{"formula": "O vacancy in the vicinity of the a-InGaZnO4/a-SiO2 interface", "case": "5.3 Å into the amorphous InGaZnO4 from interface 2, at a site bonded to 2 In + 2 Zn, Fermi level at the VBM of amorphous InGaZnO4, against O2 molecules", "xc": "HISS", "remark": "one site in one model; not checked against measurements", "defect formation energy E_f for q = 0 [eV]": 3.88}
{"formula": "adsorbed SiH3SiH2SiH2 on the Si-terminated (111) surface of C54-phase TiSi2 at a preadsorbed Si coverage of 8.8 atoms nm⁻²", "case": "1.36 nm² cell", "xc": "optB88-vdW//rev-vdW-DF2", "remark": "the same calculation in rev-vdW-DF2 missed its lab check on clean surfaces", "energy of formation from SiH4(g) and H2(g) [eV]": -0.76, "adsorption energy difference from the bare surface (positive if weaker) [eV]": -0.16}
{"formula": "a-InGaZnO (In:Ga:Zn = 2:3:1) with one O atom replaced by Cl", "case": "mean over sites, Fermi level at the conduction band minimum, against ½Cl2 and ½O2", "xc": "DD-PBE0", "remark": "a learned potential made the glass; not checked against measurements; some of its traps are shallow in r2SCAN, and may ionise in a larger cell", "E^f (q = -1) [eV]": 2.80}
{"formula": "F interstitial in amorphous Ga-Zn-O (Ga:Zn = 1:5)", "case": "mean over sites, Fermi level at the conduction band minimum, against ½F2", "xc": "r²SCAN", "remark": "a learned potential made the glass; not checked against measurements", "E^f (q = -1) [eV]": -3.41}
{"formula": "CH2CNHCH2 on Ru(0001)", "xc": "rev-vdW-DF2", "remark": "this method missed its lab check", "formation energy relative to CH4(g), NH3(g) and H2(g) [eV]": 2.22}
{"formula": "CHCCH adsorbed on Ni/Si-terminated NiSi(111)", "xc": "RPBE//rev-vdW-DF2", "remark": "the same calculation in rev-vdW-DF2 missed its lab check", "energy of formation from CH4(g) and H2(g) [eV]": 4.26}
{"formula": "CHCCHCCH adsorbed on Si-terminated PtSi(011) (axes b < a < c)", "xc": "RPBE//rev-vdW-DF2", "remark": "the same calculation in rev-vdW-DF2 missed its lab check", "energy of formation from CH4(g) and H2(g) [eV]": 8.15}
{"formula": "Mo(NH2)(PF3)2 on β-Mo2N(001) with both Mo and N atoms in the terminating layer", "xc": "rev-vdW-DF2", "remark": "this method missed its lab check; some starts fell apart, so it may be short-lived", "formation energy (reference states: Mo(s), HF(g), PH3(g), NH3(g), H2(g)) [eV]": -5.67}
{"formula": "N2 molecule at an interstitial site in amorphous InGaZnO with an In:Ga:Zn ratio of 5:1:6", "case": "at a site beside a void where it rests at charge 0 as an N2 molecule, with N bonded to Zn at 2.42 Å, and N bonded to Zn at 2.36 Å, Fermi level at the conduction band minimum, against N2 gas", "xc": "HSE", "remark": "a learned potential made the glass; not checked against measurements; without dispersion; one site in one model; includes a lasting rearrangement of the glass", "E^f (q = 0) [eV]": 1.89}
{"formula": "F_O defect in a-In-Ga-O (In/Ga = 1/2)", "case": "at an O site originally bonded to Ga at 1.88 Å, Ga at 1.94 Å, Ga at 2.03 Å, Ga at 2.07 Å, Fermi level at the conduction band minimum, against ½F2 and ½O2", "xc": "r²SCAN", "remark": "a learned potential made the glass; not checked against measurements; one site in one model; includes a lasting rearrangement of the glass", "E^f (q = -1) [eV]": 0.91}
{"formula": "NH2NH adsorbed on Ir(111) precovered with 13.6 F per nm²", "case": "1.03 nm² cell", "xc": "optB88-vdW//rev-vdW-DF2", "remark": "the same calculation in rev-vdW-DF2 missed its lab check on clean surfaces", "energy of formation from NH3(g) and H2(g) [eV]": -1.01, "adsorption energy difference from the bare surface (positive if weaker) [eV]": -1.42}
{"formula": "NH on Cu(111)", "xc": "optB88-vdW//rev-vdW-DF2", "remark": "the same calculation in rev-vdW-DF2 missed its lab check", "energy of formation from NH3(g) and H2(g) [eV]": 0.66}
{"formula": "O2 molecule at an interstitial site in amorphous InGaZnO with an In:Ga:Zn ratio of 5:1:3", "case": "at a site beside a void where it rests at charge 0 as a triplet O2 molecule, with O bonded to Zn at 2.40 Å, In at 2.62 Å, and O bonded to no metal, Fermi level at the conduction band minimum, against O2 gas", "xc": "r²SCAN", "remark": "a learned potential made the glass; not checked against measurements, and a related check on crystals missed; without dispersion; one site in one model", "E^f (q = 0) [eV]": 0.97, "E^f (q = -2) [eV]": 0.72}
{"formula": "W(OH)F4 adsorbed on W(110)", "xc": "rev-vdW-DF2", "remark": "this method missed its lab check", "formation energy relative to W(s), HF(g), H2O(g) and H2(g) [eV]": -4.86}
{"formula": "Ta((CH3)3CN)(N(CH3)2)(NH2) adsorbed on N-terminated ε-TaN(10-11)", "xc": "r²SCAN+rVV10//rev-vdW-DF2", "remark": "the same calculation in rev-vdW-DF2 missed its lab check", "formation energy relative to Ta(s), CH4(g), NH3(g) and H2(g) [eV]": 0.06}
{"formula": "single water molecule introduced into a-InGaZnO4 (remaining whole or reacting to form two -OH groups)", "case": "at a site beside a void where it rests at charge 0 as two hydroxyls, with O bonded to Zn at 1.92 Å, In at 2.11 Å, Zn at 2.24 Å, and O bonded to Ga at 1.96 Å, Zn at 2.17 Å, Ga at 2.20 Å, Fermi level at the conduction band minimum, against water vapour", "xc": "DD-PBE0", "remark": "a learned potential made the glass; not checked against measurements, and a related check on crystals missed; without dispersion; one site in one model", "E^f (q = 0) [eV]": -0.91}
{"formula": "N_O defect in a-In-Zn-O (In/Zn = 1/1)", "case": "mean over sites, Fermi level at the conduction band minimum, against ½N2 and ½O2", "xc": "HSE", "remark": "a learned potential made the glass; not checked against measurements, and a related check on crystals missed; a single hole may be bound too weakly", "E^f (q = 0) [eV]": 4.71}
{"formula": "N on O's site in amorphous In-Ga-Zn oxide (In:Ga:Zn = 2:2:1)", "case": "at an O site originally bonded to Ga at 1.83 Å, Ga at 1.99 Å, In at 2.14 Å, Fermi level at the conduction band minimum, against ½N2 and ½O2", "xc": "HSE06 (relaxed in HSE06)", "remark": "a learned potential made the glass; not checked against measurements, and a related check on crystals missed; one site in one model", "E^f (q = +1) [eV]": 5.82, "E^f (q = 0) [eV]": 4.52, "E^f (q = -1) [eV]": 3.89}
{"formula": "V_O close to the interface in SiO2/Si(001) model 3", "case": "5.6 Å into the amorphous SiO2 from interface 1, at a site bonded to 2 Si, Fermi level at the VBM of Si, against O2 molecules", "xc": "HSE", "remark": "one site in one model; not converged with the cell's size; not checked against measurements", "defect formation energy E_f for q = +1 [eV]": 7.57}
{"formula": "O_i point defect near the interface of a-HfO2 on a-SiO2", "case": "0.3 Å into the amorphous HfO2 from interface 2, bonded to 2 O at charge +2, bonded to 1 Hf + 1 Si at charge -2, Fermi level at the VBM of amorphous HfO2, against O2 molecules", "xc": "HISS", "remark": "one site in one model; probably a metastable form; not checked against measurements", "defect formation energy E_f for q = +1 [eV]": -0.04, "defect formation energy E_f for q = 0 [eV]": 1.18}
{"formula": "O interstitial in amorphous In-Zn-O (In:Zn = 5:1)", "case": "at a site where it rests at charge 0 as a peroxide ion, with O bonded to In at 2.19 Å, In at 2.26 Å, In at 2.37 Å, and O bonded to In at 2.18 Å, Zn at 2.20 Å, In at 2.23 Å, Fermi level at the conduction band minimum, against ½O2", "xc": "r²SCAN", "remark": "a learned potential made the glass; not checked against measurements, and a related check on crystals missed; a single hole may be bound too weakly; one site in one model; a lower form of another sort isn't counted", "E^f (q = -1) [eV]": 0.35}
{"formula": "SiCl2OC(CH3)(CHC(CH3)(O))* on Si-terminated CoSi2(111)", "xc": "r²SCAN+rVV10//rev-vdW-DF2", "remark": "the same calculation in rev-vdW-DF2 missed its lab check", "formation energy relative to CH4(g), H2O(g), SiH4(g), HCl(g) and H2(g) [eV]": 1.53}
{"formula": "CH3CH2C on Mo(110)", "xc": "RPBE//rev-vdW-DF2", "remark": "the same calculation in rev-vdW-DF2 missed its lab check", "energy of formation from CH4(g) and H2(g) [eV]": 2.16}
{"formula": "interstitial O in amorphous Ga-Zn oxide (Ga:Zn = 2:1)", "case": "at a site where it rests at charge 0 as a peroxide ion, with O bonded to Ga at 2.06 Å, Ga at 2.22 Å, and O bonded to Ga at 1.95 Å, Ga at 2.08 Å, Fermi level at the conduction band minimum, against ½O2", "xc": "HISS", "remark": "a learned potential made the glass; not checked against measurements, and a related check on crystals missed; a single hole may be bound too weakly; one site in one model", "E^f (q = -1) [eV]": -0.26}
{"formula": "Ir(CO)/IrAl(110) with mixed Al/Ir termination", "xc": "r²SCAN+rVV10//rev-vdW-DF2", "remark": "the same calculation in rev-vdW-DF2 missed its lab check", "formation energy relative to Ir(s), CH4(g), H2O(g) and H2(g) [eV]": 2.33}
{"formula": "CH3CHCHC adsorbed on Si-terminated TiSi(210) (axes b < c < a)", "xc": "optB88-vdW//rev-vdW-DF2", "remark": "the same calculation in rev-vdW-DF2 missed its lab check", "energy of formation from CH4(g) and H2(g) [eV]": 3.41}
{"formula": "interstitial fluorine in amorphous indium gallium zinc oxide (In:Ga:Zn = 3:1:2)", "case": "at a site where it rests at charge -1 as a fluoride ion, with F bonded to Ga at 2.06 Å, In at 2.07 Å, Zn at 2.35 Å, Fermi level at the conduction band minimum, against ½F2", "xc": "r²SCAN", "remark": "a learned potential made the glass; not checked against measurements; one site in one model", "E^f (q = -1) [eV]": -2.80}
{"formula": "SiHCl2 adsorbed on the mixed cobalt/silicon-terminated (100) face of CoSi already carrying 20.5 cobalt adatoms per square nanometer", "case": "1.17 nm² cell", "xc": "r²SCAN+rVV10//rev-vdW-DF2", "remark": "the same calculation in rev-vdW-DF2 missed its lab check on clean surfaces; the energy of spin polarization is rev-vdW-DF2's; an adsorbed state may be short-lived; the slab's lower magnetic state isn't used", "formation energy relative to HCl(g), SiH4(g) and H2(g) [eV]": -4.43}
{"formula": "O2 interstitial in amorphous In-Ga oxide with a cation ratio of In:Ga = 1:1", "case": "at a site beside a void where it rests at charge 0 as a triplet O2 molecule, with O bonded to no metal, and O bonded to no metal, Fermi level at the conduction band minimum, against O2 gas", "xc": "DD-PBE0", "remark": "a learned potential made the glass; not checked against measurements, and a related check on crystals missed; without dispersion; one site in one model", "E^f (q = 0) [eV]": 1.76, "E^f (q = -1) [eV]": 0.44, "E^f (q = -2) [eV]": -0.62}
{"formula": "interstitial oxygen in amorphous indium gallium zinc oxide (In:Ga:Zn = 1:3:6)", "case": "at a site where it rests at charge 0 as a peroxide ion, with O bonded to Ga at 1.92 Å, Zn at 2.23 Å, and O bonded to Ga at 1.92 Å, Ga at 1.94 Å, Fermi level at the conduction band minimum, against ½O2", "xc": "HSE", "remark": "a learned potential made the glass; not checked against measurements, and a related check on crystals missed; one site in one model", "E^f (q = 0) [eV]": 1.14, "E^f (q = -2) [eV]": -1.37}
{"formula": "O vacancy in the vicinity of the a-InGaZn4O7/a-Al2O3 interface", "case": "0.4 Å into the amorphous Al2O3 from interface 2, at a site bonded to 2 Al + 1 In, Fermi level at the VBM of amorphous InGaZn4O7, against O2 molecules", "xc": "HSE", "remark": "one site in one model; not checked against measurements", "defect formation energy E_f for q = +1 [eV]": 3.01, "defect formation energy E_f for q = 0 [eV]": 5.23}
{"formula": "SiI adsorbed on Si-terminated MnP-type RhSi(011) (axes b < a < c)", "xc": "optB88-vdW//rev-vdW-DF2", "remark": "the same calculation in rev-vdW-DF2 missed its lab check; some starts fell apart, so it may be short-lived", "formation energy relative to SiH4(g), HI(g) and H2(g) [eV]": -1.60}